Calculated properties

According to DFT-r2SCAN, triclinic Rb2USi4O12 [P-1] has a K0 of 34 GPa.
At the r²SCAN+rVV10 level, tetragonal La2NiBi4 [P-4m2] shows a K0 of 63 GPa.
At the DFT-r2SCAN level, orthorhombic Ba3Ga4Al4 [Immm] shows a K0 of 46 GPa.
According to DFT-r2SCAN, tetragonal FeRh4Zn2Ge [P4/mmm] has a K0 of 213 GPa.
At the DFT-r2SCAN level, hexagonal Sc2NbAlB8 [P6/mmm] shows a K0 of 219 GPa.
According to DFT-r2SCAN, rhombohedral Sc4Pd2CuGa [R-3m] has a K0 of 105 GPa.
At the DFT-r2SCAN level, Ba3Mg7Sn4 [C2/m] shows a K0 of 37 GPa.
At the DFT-r2SCAN level, Ba5Al5Sb [P-6m2] shows a K0 of 32 GPa.
According to r²SCAN+rVV10, triclinic C10H8BrNO2 [P-1] has a K0 of 14 GPa.
According to r²SCAN+rVV10, monoclinic BiSb3Te6 [Cm] has a K0 of 30 GPa. When Bi0.5Sb1.5Te3 (alloy, R-3m) is measured, the bulk modulus is 43.7 GPa (initial sample before powdering, 4 mass% excess Te, ultrasonic).
At the r²SCAN+rVV10 level, rhombohedral SmAm4Se5 [R-3m] shows a K0 of 61 GPa.
At the DFT-r2SCAN level, cubic PtSbP [P213] shows a K0 of 147 GPa.
At the DFT-r2SCAN level, UPdIn [P-62m] shows a K0 of 92 GPa.
According to DFT-r2SCAN, trigonal Ta3Cr8Ga [P3m1] has a K0 of 244 GPa.
According to DFT-r2SCAN, orthorhombic SrMgRh [Pnma] has a K0 of 51 GPa.
At the DFT-r2SCAN level, Er3Co2Ge4 [C2/m] shows a K0 of 103 GPa.